Calculated properties

compound; symmetry; system; method; remark; result
a-Al2O3 with OH coverage of 7.2 nm⁻²; -; "C atom (in CH2O; bonded to 2 H and O, and to O of the surface) of reacted HCHO (turned into CH3O2 (with OH from the slab, on Al)), θ = 0.90 nm⁻²"; r2SCAN on r2SCAN+rVV10 geometries; "one small patch, and a learned potential made the glass; the surface is metastable, as it has a lower form; other products may be lower"; "Q_Bader of C (ground state) 1.10 e; atoms-in-molecules (AIM) charge on C with the core vacancy present and its charge counted -0.03 e; change in adsorbate Bader electron population from the ground state to the core-hole state (overestimates electron transfer) 0.59"
reaction H2* + Br* → HBr* + H* on Si/Ti-terminated C54-TiSi2(131) (axes a < b < c); -; -; RPBE//rev-vdW-DF2; not checked against measurements; ΔE_r (each adsorbed species calculated separately) 2.03 eV
Gd-doped wurtzite AlN with Gd on 8.33% of cation sites; -; (0001) thin film under +2% biaxial strain, one quasirandom Al44Gd4N48 supercell; DFT (LDA); not checked against measurements; "cell parameter a 3.214 angstrom; unit-cell parameter c 4.921 angstrom"
melt-quenched amorphous InGaZnO4 (quench rate 270 K/ps); -; "O atom (bonded to 1 In and 3 Ga; 3.72 Å from the defect) at interstitial H (charge +1; as a hydroxyl; nearest metals Ga at 2.4 Å, Zn at 2.5 Å, Zn at 2.6 Å, In at 2.9 Å and Zn at 2.9 Å)"; DFT-r2SCAN; "such values missed their lab check; a learned potential made the glass; includes a lasting rearrangement of the glass"; "¹⁷O C_Q -2.70 MHz; electric field gradient asymmetry parameter 0.86"
hydroxylated MgO(111), 13.1 bridging OH/nm²; -; reaction O-H* + SiMe3(NMe2) → O-SiMe3* + HNMe2 (first ligand exchange), cell cross-section 0.91 nm² parallel to the surface; rev-vdW-DF2//r2SCAN+rVV10; "r2SCAN+rVV10 missed its lab check on barriers; a lower path may exist; other bonds change too; the saddle covers only part of the step"; "transition-state energy relative to the adsorbed state 1.88 eV; transition state energy with respect to the isolated reactants 1.37 eV; E_b,rev referenced to the adsorbed products 2.56 eV; overall reaction barrier, maximum energy rise from any state to a subsequent state, including product desorption 1.88 eV"
baddeleyite (zirconium(IV) oxide); -; Al replacing Zr, q = -1, defect density 1×10²⁰ cm⁻³, RTA at 300 K, without phonon-carrier scattering; r2SCAN + T-matrix and Boltzmann transport; "this method missed its lab check on dopants that give free carriers; the defect's scattering is probably a little low; the host's anharmonic force constants fit less well than usual"; "frequency up to which the spectral thermal conductivity integrates to 50% of κ_lat 2.7 THz; MFP below which phonons contribute 50% of the lattice thermal conductivity 26 nm"
(11-20) 180° domain wall in wurtzite ZnS; -; (11-20) armchair IDB, ε_xx = ε_yy = +2% with z ∥ c; r2SCAN+rVV10; not checked against measurements; "domain wall formation energy per unit area 168.2 mJ/m²; areal energy barrier for rigid domain-wall motion by one step 118.1 mJ/m²; polarization change across the domain wall 122.0 μC/cm²"
gas-phase ligand-exchange reaction RhF6 + BH3 → RhHF5 + BH2F; -; -; ωB97X-D3(BJ); -; "new B–F bond length in the second product 1.32 angstrom; B–F Mayer bond order in the second product (new bond) 1.21; Hirshfeld charge on B in the second product 0.26 e"
Pt2ZrIn; Fm-3m; r2SCAN structure; r2SCAN with spin–orbit coupling + Boltzmann transport with a constant relaxation time; "the same calculation in r2SCAN missed its lab check on Hall coefficients for a constant mean free path; the lattice has imaginary phonons at 295 K in one or more functionals"; ordinary Hall coefficient for ω_cτ ≪ 1 at 295 K (R_H < 0 for electrons) -0.054 ×10⁻¹⁰ m³/C
the reaction CoCl* + H* → Co* + HCl* on Si-terminated CoSi2(111) precovered with 8.1 Cl per nm²; -; 1.12 nm² cell; RPBE//rev-vdW-DF2; "the layer rearranges into a higher form than its reference, and a lower one may exist; the surface itself rearranges; only an estimate, as no saddle converged"; activation energy relative to the separately adsorbed reactants 0.88 eV
rhombohedral LaAlO3; R-3c; As on Al's site; DFT-r2SCAN; -; "Q_Bader(As), q = +2 2.94 e; Q_Bader(As), q = 0 1.77 e"
bare Co(0001); -; ordered monolayer of the phosphonic acid C4H11O3P (R-PO(OH)2 → RPO3* + H2, R = butyl), 4.76 molecules per nm², 1 per cell; optB88-vdW on rev-vdW-DF2 geometries; "this kind of calculation missed its lab check; such changes were mostly too negative; noisy by about 0.05 eV"; ΔWF upon coating -1.77 eV